{"formula": "(112) D022 VNi₃ surface", "case": "no spin", "xc": "GGA-PBE", "E_surf [J/m2]": 2.26}